Calculated properties

crystal; symmetry; system; method; remark; result
Ga₂GeTe; I4̄2d; -; HSE06; -; "calculated smallest direct gap 0.966 eV; hole mass (harmonic mean over directions) 0.116 m_e"
BeZnSeTe; P3m1; -; GLLB-SC; -; calculated band gap 2.12 eV
Zr2WGe2Si4; C222; -; r2SCAN; -; density of states within about 0.2 eV of the Fermi level 0.237 states/eV per atom
WMo₂; P1̄; +1.5% biaxial strain parallel to (010); EAM (force field); -; volume 16.1 Å³/atom
Ta₇Mo; Cmmm; -; EAM (force field); without LO-TO splitting; top optical phonon 183 cm-1
YCuIn; P6₃/mmc; -; vdW-DF-C09; -; volume 20.7 Å³/atom
Lu2PdAg; P4/mmm; +1.5% uniaxial strain along [110]; LAK; doubtful; "density of states within about 0.2 eV of the Fermi level 0.521 states/eV per atom; mean Fermi velocity 7.152 10⁵ m/s"
Ga₅AlP₆; P3m1; -; optB88-vdW; -; calculated smallest direct gap 1.423 eV
Ca₄Mg₂Sb₃As; Cm; -; r2SCAN; -; "lowest optical phonon at the zone centre (negative if imaginary) 65.62 cm⁻¹; mean electronic relative permittivity 8.665; long-wavelength refractive index (mean over directions) 2.944"
Fe₂InB₂; Cmmm; -; HSE06; not the ground state; calculated band gap 0.00 eV
ZrAuGa; P63mc; -; WC; -; density of states within about 0.2 eV of the Fermi level 0.309 states/eV per atom
CsCuSe; Cmcm; +2.4% uniaxial strain along [100], other dimensions held; optPBE-vdW; -; "energy relative to the unstrained cell 1.227 meV/atom; uniaxial stress, positive in tension 0.485 GPa"